DFT results

When a free-standing (100) film of 8 cation layers cut from tetragonal (P42/nmc) ZrO2 (indexed on a 3.6 × 3.6 × 5.2 Å cell, with 3 H2O taken up on each face per 37 Å² cell) is calculated with LDA on r2SCAN+rVV10 geometries (remark: not checked against measurements), the E_form from bulk monoclinic P21/c and free molecular H2O at 0 K is -80.6 meV per cation and the energy of the parent bulk crystal relative to the bulk monoclinic (P21/c) phase is 54.7 meV per cation. When an In atom (neighbours O at 2.02, 2.05, 2.14, 2.25, 2.43 and 2.46 Å; nearest metal Ga at 3.09 Å; 3.33 Å from the defect) at interstitial H (charge 0; as H on metal; nearest metals Zn at 1.7 Å, Zn at 1.9 Å, Zn at 2.7 Å, In at 3.0 Å and Zn at 3.1 Å) in amorphous oxide with a metal composition of In:Ga:Zn = 3:1:2 is calculated with LAK on r2SCAN geometries (remark: a learned potential made the glass; the structure isn't a minimum in HSE06; the isotropic part lacks core polarization; this form is never the stable one in HSE06), the a_iso(¹¹⁵In) is -25.1 MHz, the weakest principal hyperfine coupling to the indium-115 nucleus is -24.4 MHz, the ¹¹⁵In hyperfine interaction along the principal axis of second-strongest coupling is -25.2 MHz and the strongest principal hyperfine coupling to the indium-115 nucleus is -25.7 MHz. When the reaction ScCl2* + F* → Sc vacancy + ScFCl2(g) at a top Sc atom (originally bonded to 5 F) on ScF3(100) at its fivefold site (1.62 nm² cell) is calculated with rev-vdW-DF2//r2SCAN+rVV10 (remark: not checked against measurements; a state may be metastable; the vacancy's form may be peculiar to r2SCAN+rVV10), the E_des of the etch product is 4.81 eV. We ran r2SCAN+rVV10 on Gd-substituted wurtzite GaN (16.7% cation-site substitution) ((0001) film at -2% biaxial strain, one quasi-random Ga40Gd8N48 cell, single domain) and found that its electronic (clamped-ion) part of the piezoelectric coefficient e33 is -0.99 C/m2, its internal-strain term of e33 is 1.75 C/m2 and its clamped-ion elastic stiffness constant c33 is 412 GPa. When the gas-phase abstraction RuOF4 + CH3 → RuOF3 + CH3F is calculated with CCSD(T)//ωB97X-D3(BJ) (remark: the same calculation in ωB97M-V missed its lab check on transition metals' reaction enthalpies), the reaction enthalpy ΔHr (298 K) is -168.0 kJ mol⁻¹. When gaseous InMeBr⁻ (singlet, anion of: bromo(methyl)indium) is calculated with ωB97X-D3(BJ), the vibrational zero-point energy is 0.931 eV, the lowest vibrational frequency in the harmonic approximation is 80 cm^-1 and the highest ν_harm is 3095 cm^-1. We ran optB88-vdW//rev-vdW-DF2 on the reaction MoCp(CO)2(NO)* → Mo(CO)2(NO)* + (Cp)* on Mo(110) precovered with 1.7 (Cp) per nm² (1.75 nm² cell) (remark: the same calculation in rev-vdW-DF2 missed its lab check on clean surfaces' barriers; the barrier may be too high, as the path starts above the reactants' lowest state; the clean surface's value is doubtful) and found that its ΔΔE_TS (covered − clean, each vs. gas phase) is 0.02 eV. When the point defect Cl_{i} in molybdenite (MoS2) in P63/mmc (with the pure elements as reservoirs) is calculated with HSE06 (remark: a lower state may be missing; not checked against measurements), the formation energy for EF in the middle of the band gap is 2.83 eV, the q minimizing the formation energy E_f(q) at EF = Eg/2 above the VBM is -1 e, the defect formation energy at the valence band maximum (q = +1) is 2.56 eV and the defect formation energy at the valence band maximum (q = -1) is 3.55 eV. We ran r²SCAN on an O atom (bonded to 2 In and 1 Zn at 1.99 to 2.08 Å) in amorphous oxide with a metal composition of In:Ga:Zn = 2:1:2 (defect-free, quenched sample 3) (remark: such values missed their lab check; a learned potential made the glass) and found that its ¹⁷O QCC (C_Q) is 4.57 MHz and its EFG tensor asymmetry is 0.37. When the MnP-type RhSi(011) slab with one N-for-Si substitution 2.6 Å from its Si-terminated surface (axes b < a < c, N relaxes off the site) is calculated with RPBE on rescaled rev-vdW-DF2 geometries (remark: the same calculation in rev-vdW-DF2 missed its lab check on pure metals; a whole plane shifted sideways, so it may depend on the slab's size), the ΔE for host + NH3(g) → host with N in place of one Si + 3/2 H2(g) + Si(s) is 4.93 eV and the energy of the impurity at this site relative to the same kind of site 4.2 Å deep (negative means more stable here) is 0.01 eV. We ran ωB97M-V//ωB97X-D3(BJ) on the gas-phase dissociation AlBr3(PMe3)⁺ → AlBr3 + PMe3⁺ (remark: not checked against measurements) and found that its 0 K dissociation energy is 0.34 eV. We ran r2SCAN+rVV10 on an (010)-oriented 180° domain boundary in polar orthorhombic Hf0.929Si0.071O2, space group Pca2_1 (with the tetragonal pattern reversed and the polar layers in register, which is locally Pbca, one random arrangement of 168 sites) and found that its avg. Hf bond length, mid-domain is 2.145 angstrom, its avg. Si bond length, mid-domain is 1.761 angstrom and its mean bond length dav of Hf in the domain-wall layer is 2.145 angstrom.